According to r²SCAN, an O atom (bonded to 3 In and 1 Zn at 2.01 to 2.24 Å) in amorphous indium gallium zinc oxide with an atomic ratio of In:Ga:Zn = 2:1:2 (non-defective cell, melt-quench realization 6) (remark: such values missed their lab check; a learned potential made the glass; the sign means little, as η is near 1) has a ¹⁷O quadrupolar coupling constant C_Q of -2.35 MHz and an EFG asymmetry parameter η of 0.92.
According to HSE06 on r2SCAN geometries, an O atom (bonded to 4 In; to 3 In without the defect; 3.55 Å from the defect) at interstitial H (charge -1; as a hydroxyl; nearest metals Zn at 2.5 Å, In at 2.6 Å, In at 2.6 Å, Ga at 2.6 Å and In at 2.9 Å) in amorphous indium gallium zinc oxide with an atomic ratio of In:Ga:Zn = 3:1:1 (remark: such values missed their lab check; a learned potential made the glass; metals trap two of the electrons, and in HSE06 such forms are almost never as stable as charge +1; includes a lasting rearrangement of the glass) has a ¹⁷O quadrupolar coupling constant C_Q of 4.71 MHz.
At the HSE06 on r2SCAN geometries level, an O atom (bonded to 3 Ga; 3.82 Å from the defect) at interstitial H (charge +1; as a hydroxyl; nearest metals Ga at 2.4 Å, Ga at 2.5 Å, Ga at 3.0 Å, Ga at 3.1 Å and Ga at 3.2 Å) in am-Ga₂O₃ (remark: such values missed their lab check; a learned potential made the glass) shows a ¹⁷O quadrupolar coupling constant C_Q of 6.56 MHz.
According to r²SCAN, an O atom (bonded to 3 Zn; 3.14 Å from the defect) at an O vacancy (charge 0; the missing O was bonded to 1 Ga and 3 Zn; nearest metals Zn at 1.6 Å, Ga at 1.6 Å, Zn at 2.4 Å, Zn at 2.4 Å and Ga at 3.2 Å) in amorphous GaZnO_x (Ga/Zn = 1/5) (remark: such values missed their lab check; a learned potential made the glass) has a ¹⁷O quadrupolar coupling constant C_Q of 4.00 MHz and an EFG asymmetry parameter η of 0.50.
At the LAK on r2SCAN geometries level, an O atom (bonded to 4 In; 3.96 Å from the defect) at interstitial H (charge -1; as a hydroxyl; nearest metals In at 2.6 Å, In at 2.7 Å, In at 2.8 Å, In at 2.8 Å and In at 2.9 Å) in amorphous In2O3 (remark: such values missed their lab check; a learned potential made the glass; metals trap two of the electrons, and in HSE06 such forms are almost never as stable as charge +1; includes a lasting rearrangement of the glass; the sign means little, as η is near 1) shows a ¹⁷O quadrupolar coupling constant C_Q of 1.47 MHz.
According to r²SCAN, an O atom (bonded to 2 In and 2 Zn at 1.97 to 2.48 Å) in amorphous indium gallium zinc oxide with an atomic ratio of In:Ga:Zn = 1:1:4 (non-defective cell, melt-quench realization 6) (remark: such values missed their lab check; a learned potential made the glass) has a ¹⁷O quadrupolar coupling constant C_Q of 1.80 MHz and an EFG asymmetry parameter η of 0.51.
At the LAK on r2SCAN geometries level, an O atom (bonded to 2 Ga and 2 Zn; to 2 Ga and 1 Zn without the defect; 3.01 Å from the defect) at an O vacancy (charge 0; the missing O was bonded to 2 In and 1 Ga; nearest metals Ga at 1.5 Å, In at 1.7 Å, In at 2.2 Å, Ga at 3.3 Å and Ga at 3.5 Å) in amorphous indium gallium zinc oxide with an atomic ratio of In:Ga:Zn = 1:1:2 (remark: such values missed their lab check; a learned potential made the glass) shows a ¹⁷O quadrupolar coupling constant C_Q of 2.94 MHz.
According to LAK on r2SCAN geometries, an O atom (bonded to 4 In; to 3 In without the defect; 3.75 Å from the defect) at interstitial H (charge +1; as a hydroxyl; nearest metals Ga at 2.7 Å, Ga at 2.7 Å, In at 2.8 Å, In at 2.8 Å and In at 3.0 Å) in amorphous In-Ga-Zn oxide (In:Ga:Zn = 4:1:1) (remark: such values missed their lab check; a learned potential made the glass; the sign means little, as η is near 1) has a ¹⁷O quadrupolar coupling constant C_Q of -1.88 MHz.
At the HSE06 on r2SCAN geometries level, an O atom (bonded to 1 In and 2 Ga; 2.88 Å from the defect) at an O vacancy (charge +2; the missing O was bonded to 2 In and 1 Ga; nearest metals Ga at 2.3 Å, In at 2.5 Å, In at 2.5 Å, Ga at 2.6 Å and In at 2.9 Å) in amorphous In-Ga oxide (In:Ga = 3:1) (remark: such values missed their lab check; a learned potential made the glass; the sign means little, as η is near 1) shows a ¹⁷O quadrupolar coupling constant C_Q of 4.53 MHz.
At the HSE06 on r2SCAN geometries level, an O atom (bonded to 3 In and 1 Zn at 1.98 to 2.33 Å) in amorphous indium gallium zinc oxide with an atomic ratio of In:Ga:Zn = 2:3:1 (non-defective cell, melt-quench realization 8) (remark: such values missed their lab check; a learned potential made the glass) shows a ¹⁷O quadrupolar coupling constant C_Q of 3.16 MHz.
At the r²SCAN level, an O atom (bonded to 2 In and 1 Ga; 3.39 Å from the defect) at an O vacancy (charge +2; the missing O was bonded to 2 In and 2 Zn; nearest metals In at 2.3 Å, In at 2.5 Å, Zn at 2.5 Å, Zn at 2.7 Å and Zn at 2.8 Å) in amorphous indium gallium zinc oxide with an atomic ratio of In:Ga:Zn = 5:1:3 (remark: such values missed their lab check; a learned potential made the glass; includes a lasting rearrangement of the glass) shows a ¹⁷O quadrupolar coupling constant C_Q of 4.10 MHz and an EFG asymmetry parameter η of 0.63.
According to HSE06 on r2SCAN geometries, an O atom (bonded to 3 In and 1 Zn; 3.09 Å from the defect) at an O vacancy (charge +2; the missing O was bonded to 3 In; nearest metals In at 1.9 Å, In at 2.2 Å, In at 2.5 Å, In at 3.0 Å and In at 3.2 Å) in amorphous In-Zn oxide (In:Zn = 2:1) (remark: such values missed their lab check; a learned potential made the glass; the sign means little, as η is near 1) has a ¹⁷O quadrupolar coupling constant C_Q of 3.41 MHz.
According to LAK on r2SCAN geometries, an O atom (bonded to 2 In and 1 Ga; 3.96 Å from the defect) at interstitial H (charge -1; as a hydroxyl; nearest metals Ga at 2.4 Å, In at 2.7 Å, Ga at 2.8 Å, Ga at 3.0 Å and Ga at 3.0 Å) in amorphous In-Ga-Zn oxide (In:Ga:Zn = 3:2:1) (remark: such values missed their lab check; a learned potential made the glass; metals trap two of the electrons, and in HSE06 such forms are almost never as stable as charge +1) has a ¹⁷O quadrupolar coupling constant C_Q of 4.77 MHz.
According to HSE06 on r2SCAN geometries, an O atom (bonded to 2 In and 2 Zn; 3.31 Å from the defect) at interstitial H (charge -1; as a hydroxyl; nearest metals Zn at 2.3 Å, In at 2.4 Å, Zn at 2.5 Å, Zn at 2.6 Å and In at 3.1 Å) in amorphous In-Zn oxide (In:Zn = 1:2) (remark: such values missed their lab check; a learned potential made the glass; it may ionize in a larger cell; metals trap two of the electrons, and in HSE06 such forms are almost never as stable as charge +1; includes a lasting rearrangement of the glass) has a ¹⁷O quadrupolar coupling constant C_Q of 2.72 MHz.
At the LAK on r2SCAN geometries level, an O atom (bonded to 3 Ga; 2.59 Å from the defect) at an O vacancy holding two H (charge +2; as one H on metal and a hydroxyl; the missing O was bonded to 1 In and 2 Ga; nearest metals Ga at 1.8 Å, Ga at 1.9 Å, In at 2.3 Å, Ga at 3.1 Å and Ga at 3.3 Å) in amorphous In-Ga oxide (In:Ga = 1:5) (remark: such values missed their lab check; a learned potential made the glass) shows a ¹⁷O quadrupolar coupling constant C_Q of 5.00 MHz.
At the r²SCAN level, an O atom (bonded to 2 Ga and 2 Zn at 1.83 to 2.15 Å) in amorphous GaZnO_x (Ga/Zn = 1/2) (non-defective cell, melt-quench realization 5) (remark: such values missed their lab check; a learned potential made the glass) shows a ¹⁷O quadrupolar coupling constant C_Q of 2.72 MHz and an EFG asymmetry parameter η of 0.46.
At the HSE06 on r2SCAN geometries level, an O atom (bonded to 1 In, 1 Ga and 1 Zn; 3.30 Å from the defect) at two interstitial H from a split H2 (charge 0; as one H on metal and a hydroxyl; the metals nearest to either H are Zn at 1.9 Å, In at 1.9 Å, Ga at 2.4 Å, In at 2.5 Å and Zn at 3.2 Å) in InGaZnO₄ (amorphous, low density, 4.75 g/cm³) (remark: such values missed their lab check; a learned potential made the glass) shows a ¹⁷O quadrupolar coupling constant C_Q of 4.81 MHz.
At the r²SCAN level, an O atom (bonded to 1 Ga and 3 Zn; 3.64 Å from the defect) at interstitial H (charge -1; as a hydroxyl; nearest metals Zn at 2.4 Å, Zn at 2.4 Å, Zn at 2.6 Å, Zn at 2.7 Å and Zn at 3.2 Å) in amorphous GaZnO_x (Ga/Zn = 1/1) (remark: such values missed their lab check; a learned potential made the glass; metals trap two of the electrons; includes a lasting rearrangement of the glass; the sign means little, as η is near 1) shows a ¹⁷O quadrupolar coupling constant C_Q of 2.41 MHz and an EFG asymmetry parameter η of 0.92.
According to LAK on r2SCAN geometries, an O atom (bonded to 2 In and 2 Zn; 3.61 Å from the defect) at an O vacancy holding two H (charge 0; as two H on metals; the missing O was bonded to 3 In and 1 Zn; nearest metals In at 2.0 Å, In at 2.1 Å, Zn at 2.5 Å, In at 2.6 Å and Zn at 3.2 Å) in amorphous indium gallium zinc oxide with an atomic ratio of In:Ga:Zn = 2:1:3 (remark: such values missed their lab check; a learned potential made the glass) has a ¹⁷O quadrupolar coupling constant C_Q of -1.45 MHz.
At the HSE06 on r2SCAN geometries level, an O atom (bonded to 1 In and 2 Ga; 3.80 Å from the defect) at an O vacancy holding one H (charge +1; as H on metal; the missing O was bonded to 1 In and 2 Ga; nearest metals Ga at 1.6 Å, In at 2.1 Å, Ga at 2.1 Å, In at 3.5 Å and Ga at 3.7 Å) in amorphous InGaO_x (In/Ga = 1/1) (remark: such values missed their lab check; a learned potential made the glass) shows a ¹⁷O quadrupolar coupling constant C_Q of 4.57 MHz.
At the r²SCAN level, an O atom (bonded to 1 In and 2 Ga at 1.80 to 2.20 Å) in amorphous In-Ga-Zn oxide (In:Ga:Zn = 2:1:1) (defect-free, quenched sample 8) (remark: such values missed their lab check; a learned potential made the glass; the sign means little, as η is near 1) shows a ¹⁷O quadrupolar coupling constant C_Q of 4.77 MHz and an EFG asymmetry parameter η of 0.95.
At the HSE06 on r2SCAN geometries level, an O atom (bonded to 2 Ga and 1 Zn; to 3 Ga and 1 Zn without the defect; 2.83 Å from the defect) at interstitial H (charge -1; as a hydroxyl; nearest metals Zn at 2.3 Å, Ga at 2.4 Å, Ga at 2.5 Å, Ga at 2.7 Å and Ga at 2.8 Å) in amorphous GaZnO_x (Ga/Zn = 2/1) (remark: such values missed their lab check; a learned potential made the glass; metals trap two of the electrons; includes a lasting rearrangement of the glass) shows a ¹⁷O quadrupolar coupling constant C_Q of 5.71 MHz.
According to r²SCAN, an O atom (bonded to 1 In and 2 Ga; 2.84 Å from the defect) at interstitial H (charge +1; as a hydroxyl; nearest metals Ga at 2.4 Å, Ga at 2.5 Å, In at 3.0 Å, Ga at 3.2 Å and Ga at 3.3 Å) in amorphous InGaO_x (In/Ga = 1/2) (remark: such values missed their lab check; a learned potential made the glass; includes a lasting rearrangement of the glass) has a ¹⁷O quadrupolar coupling constant C_Q of 5.50 MHz and an EFG asymmetry parameter η of 0.62.
At the r²SCAN level, an O atom (bonded to 2 Ga and 1 Zn; 2.78 Å from the defect) at an O vacancy with one H 3.6 Å away (charge -1; as H on metal; the missing O was bonded to 1 Ga and 3 Zn; the metals nearest to the vacant site are Zn at 1.2 Å, Ga at 1.6 Å, Zn at 2.4 Å, Ga at 3.0 Å and Ga at 3.5 Å) in amorphous indium gallium zinc oxide with an atomic ratio of In:Ga:Zn = 1:3:2 (remark: such values missed their lab check; a learned potential made the glass; metals trap two of the electrons, and in HSE06 such forms are almost never as stable as charge +1) shows a ¹⁷O quadrupolar coupling constant C_Q of 4.96 MHz and an EFG asymmetry parameter η of 0.73.
At the r²SCAN level, an O atom (bonded to 3 In and 1 Ga; 2.79 Å from the defect) at an O vacancy (charge +2; the missing O was bonded to 4 In; nearest metals In at 2.3 Å, In at 2.3 Å, In at 2.5 Å, In at 2.7 Å and Ga at 3.8 Å) in amorphous InGaO_x (In/Ga = 2/1) (remark: such values missed their lab check; a learned potential made the glass) shows a ¹⁷O quadrupolar coupling constant C_Q of -3.31 MHz and an EFG asymmetry parameter η of 0.46.
According to HSE06 on r2SCAN geometries, an O atom (bonded to 3 Ga at 1.85 to 1.87 Å) in amorphous GaZnO_x (Ga/Zn = 5/1) (non-defective cell, melt-quench realization 8) (remark: such values missed their lab check; a learned potential made the glass) has a ¹⁷O quadrupolar coupling constant C_Q of 6.22 MHz.
At the r²SCAN level, an O atom (bonded to 4 In; 3.50 Å from the defect) at interstitial H (charge -1; as H on metal; nearest metals In at 1.9 Å, In at 2.0 Å, In at 2.9 Å, In at 3.1 Å and In at 3.3 Å) in amorphous InZnO_x (In/Zn = 5/1) (remark: such values missed their lab check; a learned potential made the glass; usually not the lowest form at this charge; includes a lasting rearrangement of the glass) shows a ¹⁷O quadrupolar coupling constant C_Q of 2.27 MHz and an EFG asymmetry parameter η of 0.83.
At the HSE06 on r2SCAN geometries level, an O atom (bonded to 1 In, 1 Ga and 1 Zn; 3.43 Å from the defect) at an O vacancy holding one H (charge -1; as H on metal; the missing O was bonded to 2 In and 1 Ga; nearest metals Zn at 1.6 Å, Ga at 1.7 Å, In at 2.3 Å, In at 2.5 Å and In at 3.7 Å) in amorphous indium gallium zinc oxide with an atomic ratio of In:Ga:Zn = 1:2:1 (remark: such values missed their lab check; a learned potential made the glass; metals trap two of the electrons, and in HSE06 such forms are almost never as stable as charge +1) shows a ¹⁷O quadrupolar coupling constant C_Q of 5.02 MHz.
According to r²SCAN, an O atom (bonded to 3 In and 1 Zn at 2.10 to 2.26 Å) in amorphous InZnO_x (In/Zn = 1/3) (non-defective cell, melt-quench realization 5) (remark: such values missed their lab check; a learned potential made the glass) has a ¹⁷O quadrupolar coupling constant C_Q of -2.05 MHz and an EFG asymmetry parameter η of 0.43.
According to HSE06 on r2SCAN geometries, an O atom (bonded to 1 Ga and 3 Zn; 3.14 Å from the defect) at an O vacancy holding two H (charge 0; as two H on metals; the missing O was bonded to 4 Zn; nearest metals Zn at 1.8 Å, Zn at 2.1 Å, Zn at 2.4 Å, Zn at 2.8 Å and Ga at 3.4 Å) in amorphous indium gallium zinc oxide with an atomic ratio of In:Ga:Zn = 1:3:6 (remark: such values missed their lab check; a learned potential made the glass) has a ¹⁷O quadrupolar coupling constant C_Q of -1.07 MHz.